Simulation summary

1. cubic YbPo (Fm-3m): HSE06+SOC intrinsic carrier conc. (T = 300 K) 1.7e+15 per cm³, intrinsic carrier conc. (T = 600 K) 3.7e+17 per cm³
2. monoclinic Cs3Y2PaSe6 (C2/m): r²SCAN+rVV10 mean Bader effective charge QB of Cs 0.74 e, mean Bader effective charge QB of Y 1.92 e, mean Bader effective charge QB of Pa 2.03 e, mean Bader effective charge QB of Se -1.35 e
3. LaAuSb2 (P4/nmm): revPBE elastic stiffness coefficient c33 75.4 GPa, elastic stiffness coefficient c44 27.0 GPa, elastic stiffness coefficient c66 39.7 GPa
4. amorphous Zr0.71Hf0.21P0.08: DFT-r2SCAN (remark: a learned potential made the glass) elastic modulus (E) 70.203 GPa
5. cubic MnAu3Te4 (P-43m): r²SCAN+rVV10 principal EFG component Vzz at the Au site -2.73 ×10²¹ V/m², asymmetry parameter of the electric field gradient at Au 0.00, Au NQCC (absolute value) 36.1 MHz, highest nuclear quadrupole resonance frequency of gold 18.0 MHz
6. zircon-type yttrium orthovanadate, r²SCAN-relaxed geometry: G₀W₀@r²SCAN, plus r²SCAN's shift by spin-orbit coupling calculated band-gap energy 4.97 eV [experiment: band gap 3.7 eV (phosphor host, Eu activated)]
7. rhombohedral Ta2Mn3Ni (R-3m): r²SCAN+SOC MCA constant 9.60 MJ/m³, MAE 1.7 meV per magnetic atom
8. Sr3Ag (P4/mmm): DFT-r2SCAN plasma frequency 2.77 eV, root mean square (RMS) electron velocity on the Fermi surface 4.84 ×10⁵ m/s, interconnect figure of merit ρλ 33.2 ×10⁻¹⁶ Ω m², minimum plasma frequency 1.89 eV, ωp,max 3.12 eV, ρλ product along the best axis 27.1 ×10⁻¹⁶ Ω m²
9. tetragonal FePd9Sb2 (P4/mmm): r²SCAN+SOC MCA constant -0.060 MJ/m³, MAE -0.070 meV per magnetic atom
10. Na3As (P63/mmc), C on As's site: DFT-HSE06 (+/2+) level relative to the valence band maximum 0.60 eV, (+/2+) level's depth below the conduction band minimum 0.14 eV, (0/+) level relative to the valence band maximum 0.71 eV, donor ionization energy (0/+) 0.03 eV
11. Si (Ia-3), at 600 K: DFT-r2SCAN frequency ω at which the normalized cumulative κL of 100 nm grains reaches 50% 124 1/cm, frequency ω at which the normalized cumulative κL of 100 nm grains reaches 90% 318 1/cm
12. antiperovskite MgCo3C: r²SCAN+SOC MCA constant -1.39 MJ/m³, MAE -0.23 meV per magnetic atom
13. PdSb2(111) [Pa-3]/FeBO3(0001) [R-3c] junction: r²SCAN+rVV10 (remark: this method failed a lab check: work of separation) ideal work of separation 0.55 J m-2
14. Sc2MgMnC (P4/mmm): r²SCAN+SOC Mn orbital magnetic moment (spin quantization axis along c) 0.018 μB, orbital moment of Mn for a-axis magnetisation 0.004 μB
15. monoclinic Ni3Rh4Ir (C2/m), Ir-193 Moessbauer spectrometry: DFT-r2SCAN Ir quadrupole splitting -0.46 mm/s, principal EFG component Vzz at the Ir site -2.73 ×10²¹ V/m², asymmetry parameter of the electric field gradient at Ir 0.71
16. tetragonal SrRh2O4 (I4_1): DFT-r2SCAN principal EFG component Vzz at the Sr site -4.44 ×10²¹ V/m², asymmetry parameter of the electric field gradient at Sr 0.89, Sr NQCC (absolute value) 32.7 MHz, highest nuclear quadrupole resonance frequency of strontium 5.09 MHz, principal EFG component Vzz at the Rh site 16.5 ×10²¹ V/m², asymmetry parameter of the electric field gradient at Rh 0.63
17. tetragonal CaMnPdAs2 (I-4m2): r²SCAN+SOC Mn orbital magnetic moment (spin quantization axis along c) 0.013 μB, As orbital magnetic moment (spin quantization axis along c) 0.001 μB, orbital moment of Mn for a-axis magnetisation 0.015 μB, orbital moment of As for a-axis magnetisation 0.002 μB
18. monoclinic Rb2Pu3Se6 (C2/m): DFT-HSE06 calculated band-gap energy 0.62 eV
19. trigonal ordered Mg0.125Cd0.875O (P3m1), native Cd interstitial (Cd_i), in the growth limit that most favours this defect: r²SCAN with HSE06 band edges (remark: further charges may be stable) defect formation energy of the +2 charge state for EF at the valence band edge -2.37 eV, defect formation energy of the +1 charge state for EF at the valence band edge -0.99 eV, defect formation energy of the 0 charge state for EF at the valence band edge 0.45 eV
20. monoclinic Sr4RhSn (C2/c): DFT-r2SCAN formation energy relative to the convex hull 50 meV atom⁻¹, D(EF) 0.32 per eV per atom, bare electronic specific heat coefficient γ 4.56 mJ/(mol K²)
21. Li8Pb3 (R-3m), electrons: HSE06+SOC absolute Seebeck coefficient S(T = 900 K) at doping level N = 1e+20 cm⁻³ 5 uV/K
22. triclinic SrAg2SiSe3S (P1): r²SCAN+rVV10 Ag root mean square displacement (1D RMSD) at 0 K 0.054 Å, Sr root mean square displacement (1D RMSD) at 0 K 0.051 Å, Si root mean square displacement (1D RMSD) at 0 K 0.049 Å, Se root mean square displacement (1D RMSD) at 0 K 0.046 Å, S root mean square displacement (1D RMSD) at 0 K 0.057 Å
23. trigonal YFeSbO6 (P312): r²SCAN+SOC MCA constant 1.53 MJ/m³, MAE 1.1 meV per magnetic atom, anisotropy field Ba 9.2 T, κ (magnetic hardness) 3.31, BH_max limit 35 kJ/m³
24. CaAgAu2 (Cmcm): DFT-r2SCAN principal EFG component Vzz at the Au site 8.97 ×10²¹ V/m², asymmetry parameter of the electric field gradient at Au 0.04, Au NQCC (absolute value) 119 MHz, highest nuclear quadrupole resonance frequency of gold 59.3 MHz